DFT results

- Mg2SiO4 in P-3m1: r2SCAN meta-GGA ρ 3.20 g/cm3, decomposition energy (negative if stable) 66 meV/atom, atomization energy per atom 5.79 eV atom⁻¹; vs measured: Mg2SiO4 (phase not stated): density 3.21 g/cm³ (orthorhombic)
- Al6(C3H8N6)F20·2H2O in P1: r²SCAN+rVV10 ρ 2.65 g/cm3, decomposition energy (negative if stable) 41 meV/atom, atomization energy per atom 4.84 eV atom⁻¹
- PbSc3Te6(10-1) slab in C2/m: r2SCAN meta-GGA specific surface energy 0.22 J/m2
- Ag2Cd3SiSe6 in Cc: HSE06 hybrid DFT theoretical minimum direct band gap 1.31 eV
- LiCa3Mg5P5S in P3m1: G0W0@r²SCAN theoretical G0W0 band gap used for the scissor correction of the spectrum 2.68 eV, quasi-particle gap from single-shot GW 2.68 eV
- Na2SnGeI3Br3(11-20) slab in R3: r²SCAN+rVV10 specific surface energy 0.19 J/m2
- Zr2Nb3Cd5 in Amm2: r2SCAN meta-GGA ρ 8.25 g/cm3, atomization energy per atom 3.60 eV atom⁻¹, density of states at the Fermi energy 0.705 per eV per atom
- BaWO3F2 in Pmn2_1: HSE06 hybrid DFT (remark: without LO-TO splitting) top zone-centre optical mode 990 1/cm
- BaSrZnMoO6 in F-43m: DFT (PBEsol) volume per atom 12.7 Å³/atom
- SrZn2Sb2 in Pnma, temperature: 300, bands: hse06, carriers: holes, doping: 19: r²SCAN's bands fitted to HSE06's (with spin-orbit coupling) Eg used (HSE06+SOC) 0.48 eV
- Zr6N5 in C2/m, (010) surface: r2SCAN meta-GGA specific surface energy 1.62 J/m2
- AlNb3O6 in P6322: a fit to the RPA's screening (on r²SCAN's bands) screening parameter μ 1.42 Å⁻¹
- SnS2 in Fd-3m: r²SCAN+rVV10 ρ 4.36 g/cm3, decomposition energy (negative if stable) -84 meV/atom, atomization energy per atom 3.73 eV atom⁻¹; vs measured: SnS2 (P-3m1): density 4.5 g/cm³ (288 to 298 K), cohesive energy 3.49 eV per atom (heats of formation)
- Cu2Ta2Nb2O11 in C2/c: r²SCAN+U formation energy from the elements -2.63 eV atom⁻¹
- Y12Cu5Sn in Immm: r2SCAN meta-GGA volume per atom 26.0 Å³/atom
- Hf3Pt3Sb4 in I-43d: r2SCAN meta-GGA magnetic moment 0.00 μ_B/atom
- Ba8CdSnSb6O24 in I-4m2: r²SCAN+rVV10 volume per atom 14.7 Å³/atom
- CaPr2Ni2 in P-6m2: r2SCAN meta-GGA volume per atom 29.2 Å³/atom
- NaLa3O4 in Pm-3m: r²SCAN, for the best-conducting or the mean polarisation lowest plasmon energy for the most conductive or the average polarisation 2.35 eV
- KNa8V3O3S9 in Cmc21: r²SCAN, harmonic lowest zone-center optical phonon frequency from r2SCAN (imaginary modes shown as negative) 25 1/cm, highest q = 0 phonon frequency from the analytic part of the r2SCAN dynamical matrix 920 1/cm, DFT (r2SCAN) frequency of the lowest-lying period-doubling lattice mode (imaginary taken as negative) 21 1/cm, r²SCAN minimum phonon frequency (negative if imaginary, otherwise set to 0) 0 1/cm, highest r2SCAN phonon frequency 920 1/cm, average phonon frequency (r2SCAN) 230 1/cm
- FeAl in P4/mmm: r2SCAN meta-GGA rigidity modulus 81 GPa, elastic modulus 205 GPa; vs measured: FeAl (ordered bcc, Pm-3m): Young's modulus 263 GPa
- SrCr2O4 in Pnma: r2SCAN meta-GGA ρ 5.56 g/cm3, decomposition energy (negative if stable) 45 meV/atom, atomization energy per atom 5.51 eV atom⁻¹
- Ta2O3Cl3 in Pmmm, gap: G0W0, wavelength: 589, thickness: 500: r²SCAN with independent particles and G0W0's gap, where absorption reaches 1 per μm (remark: by direct transitions alone, 0.20 eV above the indirect gap) E(α = 1 μm⁻¹) 2.76 eV
- Mg3HfNi8Ga4 in Pm-3m: r2SCAN meta-GGA magnetic moment 0.00 μ_B/atom